Formula	System	Method	Remark	Result
aqueous-phase Si–N bond breaking by H$_3$PO$_4$ in silicon nitride modeled by the Si(NH$_2$)$_2$(OH)-NHSiH$_3$ cluster	3 further explicit waters, etchant at 1 mol/L, associative path	LC-ωPBE-D3(BJ)/SMD//B3LYP-D4	this method missed its lab check	Gibbs energy of the third reaction intermediate (adduct) minus the summed Gibbs energies of the individual reactants at 25 °C -47.4 kJ mol⁻¹; ΔG$_{TS4}$ relative to the sum of the isolated reactants (transfer of 3 H, T = 25 °C) -16.0 kJ mol⁻¹; free energy of the adduct INT4 relative to the isolated reactants at 25 °C -63.9 kJ mol⁻¹; relative free energy ΔG of the Si–N bond-breaking transition state TS5 at 25 °C (separated reactants taken as zero) -27.2 kJ mol⁻¹
titanium silicate model compound SiF$_3$-OTi(OH)$_3$ undergoing Si–O cleavage by HF in aqueous medium	3 further explicit waters, etchant at 1 mol/L, associative path	PBE0-D3(BJ)/SMD//B3LYP-D4	this method missed its lab check; includes the metal's uptake of water; the metal may hold too few waters; forms with a further bridge, which can be much lower, were left out	Gibbs energy of the third reaction intermediate (adduct) minus the summed Gibbs energies of the individual reactants at 25 °C 3.9 kJ mol⁻¹; free energy of the adduct INT4 relative to the isolated reactants at 25 °C 17.2 kJ mol⁻¹; relative free energy ΔG of the Si–O bond-breaking transition state TS5 at 25 °C (separated reactants taken as zero) 28.7 kJ mol⁻¹; Gibbs energy ΔG of the post-reactive complex relative to the reactants at infinite separation (25 °C) 4.5 kJ mol⁻¹